Formula & Space group & Theory & Result \\
\hline
Na2NiTiO4 & Pbcm & r2SCAN+U & lowest optical phonon frequency ω_opt(Γ) 77 cm⁻¹ \\
YTiRuO6 & P2_1/c & DFT-r2SCAN & lowest optical phonon frequency ω_opt(Γ) 86 cm⁻¹ \\
Gd2CuTiO6 & P21/m & r2SCAN+U & lowest optical phonon frequency ω_opt(Γ) 79 cm⁻¹ \\
LiInTe2 (lithium indium ditelluride) & Pna2_1 & r2SCAN+rVV10 & lowest optical phonon frequency ω_opt(Γ) 30 cm⁻¹; top of the phonon spectrum at Γ with the LO–TO correction applied 337 cm⁻¹ \\